Simulation summary

## Ni2InBiO6 in R3, neutral O-site vacancy (next to 2 Ni), calculated in a cell of 40 atoms
PBEsol+DMFT results
long-time d-shell moment in the paramagnet (maximum over sites): 1.689 Bohr magnetons
largest equal-time local magnetic moment of any d shell: 1.802 Bohr magnetons

## Mn2AsSb in P-6m2, (11-20) surface, 7.5 Å film
PBEsol+DMFT results
long-time d-shell moment in the paramagnet (maximum over sites): 3.661 Bohr magnetons
largest equal-time local magnetic moment of any d shell: 3.792 Bohr magnetons

## V3S4 (trivanadium tetrasulfide) in C2/m, (010) face, 6.4 Å thin film
PBEsol+DMFT results
remark: not the ground state
long-time d-shell moment in the paramagnet (maximum over sites): 2.509 Bohr magnetons
largest equal-time local magnetic moment of any d shell: 2.794 Bohr magnetons

## MnCO3 (manganous carbonate) in P2/c, Ge replacing C, 1/6 substitution
PBEsol+DMFT results
remark: not the ground state
long-time d-shell moment in the paramagnet (maximum over sites): 4.867 Bohr magnetons
largest equal-time local magnetic moment of any d shell: 4.880 Bohr magnetons

## MoCo3 in I4/mmm, neutral Mo vacancy, 32-atom cell
PBEsol+DMFT results
long-time d-shell moment in the paramagnet (maximum over sites): 0.677 Bohr magnetons
largest equal-time local magnetic moment of any d shell: 1.775 Bohr magnetons

## Ni4Cu3 in I4/mmm
PBEsol+DMFT results
long-time d-shell moment in the paramagnet (maximum over sites): 0.284 Bohr magnetons
largest equal-time local magnetic moment of any d shell: 1.013 Bohr magnetons
ratio of the quasiparticle effective mass to the band mass: 2.108

## L12 Pt3V, Ag replacing Pt, 1/24 substitution
PBEsol+DMFT results
long-time d-shell moment in the paramagnet (maximum over sites): 1.464 Bohr magnetons
largest equal-time local magnetic moment of any d shell: 2.270 Bohr magnetons

## O1-nickel(IV) oxide in P-3m1
PBEsol+DMFT results
long-time d-shell moment in the paramagnet (maximum over sites): 0.000 Bohr magnetons
largest equal-time local magnetic moment of any d shell: 1.198 Bohr magnetons

## RuLaCa2O6 in Pc
PBEsol+DMFT results
remark: not the ground state
long-time d-shell moment in the paramagnet (maximum over sites): 2.392 Bohr magnetons
largest equal-time local magnetic moment of any d shell: 2.701 Bohr magnetons

## Hf3TiBr10I2 in Cm
PBEsol+DMFT results
long-time d-shell moment in the paramagnet (maximum over sites): 1.764 Bohr magnetons
largest equal-time local magnetic moment of any d shell: 2.019 Bohr magnetons

## SnRu in Cmmm
PBEsol+DMFT results
long-time d-shell moment in the paramagnet (maximum over sites): 0.367 Bohr magnetons
largest equal-time local magnetic moment of any d shell: 1.500 Bohr magnetons
ratio of the quasiparticle effective mass to the band mass: 1.429

## Pd3Se2 in R32, (0001) surface, 5.2 Å film
PBEsol+DMFT results
long-time d-shell moment in the paramagnet (maximum over sites): 0.073 Bohr magnetons
largest equal-time local magnetic moment of any d shell: 0.830 Bohr magnetons
ratio of the quasiparticle effective mass to the band mass: 1.110

## Hf6VCN6 in I4/mmm, W substituting for Hf (site 3 of 3), 16.7% W
PBEsol+DMFT results
long-time d-shell moment in the paramagnet (maximum over sites): 0.497 Bohr magnetons
largest equal-time local magnetic moment of any d shell: 1.863 Bohr magnetons

## KRuO4 (potassium tetraoxoruthenate(VII)) in I41/a
PBEsol+DMFT results
long-time d-shell moment in the paramagnet (maximum over sites): 0.539 Bohr magnetons
largest equal-time local magnetic moment of any d shell: 1.718 Bohr magnetons

## La2MnZnN in P4/mmm
PBEsol+DMFT results
long-time d-shell moment in the paramagnet (maximum over sites): 3.465 Bohr magnetons
largest equal-time local magnetic moment of any d shell: 3.653 Bohr magnetons

## Co5NiPt4 in Cmmm
PBEsol+DMFT results
long-time d-shell moment in the paramagnet (maximum over sites): 1.407 Bohr magnetons
largest equal-time local magnetic moment of any d shell: 1.843 Bohr magnetons
ratio of the quasiparticle effective mass to the band mass: 3.362